Computed values

r²SCAN+U shifted to the HSE06 gap predicts that langasite-type Ba₃Fe₃TaSi₂O₁₄ has an onset of direct absorption at 1 per μm of 4.38 eV, a calculated onset above band gap of 0.29 eV, an onset of direct absorption at 10 per μm of 4.65 eV, a direct absorption at 589 nm of 0.00 per μm and an efficiency of an ideal solar cell 0.5 μm thick by direct absorption of 0.0 %.
r²SCAN+rVV10 shifted to the HSE06 gap gives C3H12BN (space group P21/c) an onset of direct absorption at 1 per μm of 7.86 eV, a calculated onset above band gap of 0.23 eV, an onset of direct absorption at 10 per μm of 8.20 eV, a direct absorption at 589 nm of 0.00 per μm and an efficiency of an ideal solar cell 0.5 μm thick by direct absorption of 0.0 %.
r²SCAN shifted to the HSE06 gap+SOC predicts that PbReO₄Cl (space group No. 31) has an onset of direct absorption at 1 per μm of 4.36 eV, a calculated onset above band gap of 0.11 eV, an onset of direct absorption at 10 per μm of 4.49 eV, a direct absorption at 589 nm of 0.00 per μm and an efficiency of an ideal solar cell 0.5 μm thick by direct absorption of 0.0 %.
r²SCAN+rVV10 shifted to the HSE06 gap predicts that C₁₂H₁₂NO₂P (space group No. 4) has an onset of direct absorption at 1 per μm of 4.94 eV, a calculated onset above band gap of 0.02 eV, an onset of direct absorption at 10 per μm of 5.30 eV, a direct absorption at 589 nm of 0.00 per μm and an efficiency of an ideal solar cell 0.5 μm thick by direct absorption of 0.0 %.
r²SCAN+rVV10 shifted to the HSE06 gap predicts that C22H16N2O12 (space group P-1) has an onset of direct absorption at 1 per μm of 4.44 eV, a calculated onset above band gap of 0.19 eV, an onset of direct absorption at 10 per μm of 4.84 eV, a direct absorption at 589 nm of 0.00 per μm and an efficiency of an ideal solar cell 0.5 μm thick by direct absorption of 0.0 %.
r²SCAN+rVV10 shifted to the HSE06 gap gives Cs₂SiOS₂ (space group No. 2) an onset of direct absorption at 1 per μm of 4.81 eV, a calculated onset above band gap of 0.33 eV, an onset of direct absorption at 10 per μm of 5.13 eV, a direct absorption at 589 nm of 0.00 per μm and an efficiency of an ideal solar cell 0.5 μm thick by direct absorption of 0.0 %.
r²SCAN+rVV10 shifted to the HSE06 gap gives C26H32N4NiO4P2S4 (space group P-1) an onset of direct absorption at 1 per μm of 4.14 eV, a calculated onset above band gap of 0.45 eV, an onset of direct absorption at 10 per μm of 4.68 eV, a direct absorption at 589 nm of 0.00 per μm and an efficiency of an ideal solar cell 0.5 μm thick by direct absorption of 0.0 %.
r²SCAN shifted to the HSE06 gap gives Sr3(PO4)2 (space group P21/c) an onset of direct absorption at 1 per μm of 7.38 eV, a calculated onset above band gap of 1.27 eV, an onset of direct absorption at 10 per μm of 7.96 eV, a direct absorption at 589 nm of 0.00 per μm and an efficiency of an ideal solar cell 0.5 μm thick by direct absorption of 0.0 %.
r²SCAN+U shifted to the HSE06 gap gives Ba₂Fe₂As₄O₁₁ (space group No. 140) an onset of direct absorption at 1 per μm of 3.84 eV, a calculated onset above band gap of 0.08 eV, an onset of direct absorption at 10 per μm of 4.54 eV, a direct absorption at 589 nm of 0.00 per μm and an efficiency of an ideal solar cell 0.5 μm thick by direct absorption of 0.2 %.
r²SCAN+rVV10 shifted to the HSE06 gap gives C₄H₅N₃BrCl (space group No. 2) an onset of direct absorption at 1 per μm of 3.39 eV, a calculated onset above band gap of 0.02 eV, an onset of direct absorption at 10 per μm of 3.82 eV, a direct absorption at 589 nm of 0.00 per μm and an efficiency of an ideal solar cell 0.5 μm thick by direct absorption of 1.7 %.
r²SCAN+rVV10 shifted to the HSE06 gap predicts that K2GeSe3 (space group P-1) has an onset of direct absorption at 1 per μm of 2.86 eV, a calculated onset above band gap of 0.20 eV, an onset of direct absorption at 10 per μm of 3.31 eV, a direct absorption at 589 nm of 0.00 per μm and an efficiency of an ideal solar cell 0.5 μm thick by direct absorption of 6.1 %.
r²SCAN+U shifted to the HSE06 gap gives Na₄LiVCl₈ (space group No. 65) an onset of direct absorption at 1 per μm of 3.95 eV, a calculated onset above band gap of 0.89 eV, an onset of direct absorption at 10 per μm of 4.01 eV, a direct absorption at 589 nm of 0.00 per μm and an efficiency of an ideal solar cell 0.5 μm thick by direct absorption of 0.1 %.
r²SCAN+U shifted to the HSE06 gap gives CuCr2(P2O7)2 (space group P21/c) an onset of direct absorption at 1 per μm of 3.85 eV, a calculated onset above band gap of 0.10 eV, an onset of direct absorption at 10 per μm of 4.11 eV, a direct absorption at 589 nm of 0.00 per μm and an efficiency of an ideal solar cell 0.5 μm thick by direct absorption of 0.2 %.
r²SCAN+rVV10 shifted to the HSE06 gap gives CsAgSnCl6 (space group P312) an onset of direct absorption at 1 per μm of 3.55 eV, a calculated onset above band gap of 0.25 eV, an onset of direct absorption at 10 per μm of 5.22 eV, a direct absorption at 589 nm of 0.00 per μm and an efficiency of an ideal solar cell 0.5 μm thick by direct absorption of 0.6 %.
r²SCAN+U shifted to the HSE06 gap gives La₃Cr₄AmO₁₂ (space group No. 6) an onset of direct absorption at 1 per μm of 3.26 eV, a calculated onset above band gap of 0.18 eV, an onset of direct absorption at 10 per μm of 3.32 eV, a direct absorption at 589 nm of 0.00 per μm and an efficiency of an ideal solar cell 0.5 μm thick by direct absorption of 2.1 %.
r²SCAN shifted to the HSE06 gap gives Sr4GaNbO8 (space group P21/c) an onset of direct absorption at 1 per μm of 4.91 eV, a calculated onset above band gap of 0.16 eV, an onset of direct absorption at 10 per μm of 5.31 eV, a direct absorption at 589 nm of 0.00 per μm and an efficiency of an ideal solar cell 0.5 μm thick by direct absorption of 0.0 %.
r²SCAN+rVV10 shifted to the HSE06 gap predicts that TlSrSeBr (space group No. 160) has an onset of direct absorption at 1 per μm of 3.31 eV, a calculated onset above band gap of 0.23 eV, an onset of direct absorption at 10 per μm of 3.88 eV, a direct absorption at 589 nm of 0.00 per μm and an efficiency of an ideal solar cell 0.5 μm thick by direct absorption of 2.3 %.
r²SCAN+U+rVV10 shifted to the HSE06 gap gives MgMnI4 (space group R-3m) an onset of direct absorption at 1 per μm of 4.38 eV, a calculated onset above band gap of 1.10 eV, an onset of direct absorption at 10 per μm of 4.97 eV, a direct absorption at 589 nm of 0.00 per μm and an efficiency of an ideal solar cell 0.5 μm thick by direct absorption of 0.0 %.
r²SCAN shifted to the HSE06 gap predicts that NaAc₂NbO₆ (space group No. 14) has an onset of direct absorption at 1 per μm of 5.33 eV, a calculated onset above band gap of 0.22 eV, an onset of direct absorption at 10 per μm of 5.46 eV, a direct absorption at 589 nm of 0.00 per μm and an efficiency of an ideal solar cell 0.5 μm thick by direct absorption of 0.0 %.
r²SCAN shifted to the HSE06 gap gives potassium copper phosphate (space group No. 4) an onset of direct absorption at 1 per μm of 3.89 eV, a calculated onset above band gap of 0.04 eV, an onset of direct absorption at 10 per μm of 3.97 eV, a direct absorption at 589 nm of 0.00 per μm and an efficiency of an ideal solar cell 0.5 μm thick by direct absorption of 0.1 %.
r²SCAN+U shifted to the HSE06 gap predicts that KU₃O₉ (space group No. 65) has an onset of direct absorption at 1 per μm of 4.01 eV, a calculated onset above band gap of 1.20 eV, an onset of direct absorption at 10 per μm of 4.15 eV, a direct absorption at 589 nm of 0.00 per μm and an efficiency of an ideal solar cell 0.5 μm thick by direct absorption of 1.1 %.
r²SCAN+rVV10 shifted to the HSE06 gap predicts that TlNpSn2Cl8 (space group P-1) has an onset of direct absorption at 1 per μm of 3.81 eV, a calculated onset above band gap of 0.53 eV, an onset of direct absorption at 10 per μm of 5.01 eV, a direct absorption at 589 nm of 0.00 per μm and an efficiency of an ideal solar cell 0.5 μm thick by direct absorption of 0.9 %.
r²SCAN shifted to the HSE06 gap gives RaMg2OsH8 (space group P42/mmc) an onset of direct absorption at 1 per μm of 4.23 eV, a calculated onset above band gap of 0.91 eV, an onset of direct absorption at 10 per μm of 5.07 eV, a direct absorption at 589 nm of 0.00 per μm and an efficiency of an ideal solar cell 0.5 μm thick by direct absorption of 0.4 %.
r²SCAN shifted to the HSE06 gap gives magnesium hafnate (space group No. 161) an onset of direct absorption at 1 per μm of 6.95 eV, a calculated onset above band gap of 0.02 eV, an onset of direct absorption at 10 per μm of 7.09 eV, a direct absorption at 589 nm of 0.00 per μm and an efficiency of an ideal solar cell 0.5 μm thick by direct absorption of 0.0 %.
r²SCAN shifted to the HSE06 gap predicts that KLi6BiO6 (space group R-3m) has an onset of direct absorption at 1 per μm of 3.77 eV, a calculated onset above band gap of 0.53 eV, an onset of direct absorption at 10 per μm of 4.07 eV, a direct absorption at 589 nm of 0.00 per μm and an efficiency of an ideal solar cell 0.5 μm thick by direct absorption of 0.3 %.
r²SCAN+rVV10 shifted to the HSE06 gap predicts that H₂SO₅ (space group No. 61) has an onset of direct absorption at 1 per μm of 7.43 eV, a calculated onset above band gap of 0.16 eV, an onset of direct absorption at 10 per μm of 8.20 eV, a direct absorption at 589 nm of 0.00 per μm and an efficiency of an ideal solar cell 0.5 μm thick by direct absorption of 0.0 %.
r²SCAN+rVV10 shifted to the HSE06 gap gives Cs₂Cu₂ZrSe₄ (space group No. 21) an onset of direct absorption at 1 per μm of 2.99 eV, a calculated onset above band gap of 0.37 eV, an onset of direct absorption at 10 per μm of 3.57 eV, a direct absorption at 589 nm of 0.00 per μm and an efficiency of an ideal solar cell 0.5 μm thick by direct absorption of 4.0 %.
r²SCAN+rVV10 shifted to the HSE06 gap gives Rb4CaCl6 (space group R-3c) an onset of direct absorption at 1 per μm of 6.48 eV, a calculated onset above band gap of 0.03 eV, an onset of direct absorption at 10 per μm of 7.32 eV, a direct absorption at 589 nm of 0.00 per μm and an efficiency of an ideal solar cell 0.5 μm thick by direct absorption of 0.0 %.
r²SCAN shifted to the HSE06 gap predicts that Na₃HO (space group No. 11) has an onset of direct absorption at 1 per μm of 3.58 eV, a calculated onset above band gap of 0.05 eV, an onset of direct absorption at 10 per μm of 4.26 eV, a direct absorption at 589 nm of 0.00 per μm and an efficiency of an ideal solar cell 0.5 μm thick by direct absorption of 0.9 %.
r²SCAN+rVV10 shifted to the HSE06 gap predicts that strontium hydrogen selenite (space group No. 2) has an onset of direct absorption at 1 per μm of 5.95 eV, a calculated onset above band gap of 0.16 eV, an onset of direct absorption at 10 per μm of 6.23 eV, a direct absorption at 589 nm of 0.00 per μm and an efficiency of an ideal solar cell 0.5 μm thick by direct absorption of 0.0 %.
r²SCAN+rVV10 shifted to the HSE06 gap gives C₁₆H₁₅BrN₂O (space group No. 2) an onset of direct absorption at 1 per μm of 3.70 eV, a calculated onset above band gap of 0.08 eV, an onset of direct absorption at 10 per μm of 3.77 eV, a direct absorption at 589 nm of 0.00 per μm and an efficiency of an ideal solar cell 0.5 μm thick by direct absorption of 0.6 %.
r²SCAN+rVV10 shifted to the HSE06 gap predicts that C₁₁H₁₇NO₂ (space group No. 4) has an onset of direct absorption at 1 per μm of 5.36 eV, a calculated onset above band gap of 0.13 eV, an onset of direct absorption at 10 per μm of 5.56 eV, a direct absorption at 589 nm of 0.00 per μm and an efficiency of an ideal solar cell 0.5 μm thick by direct absorption of 0.0 %.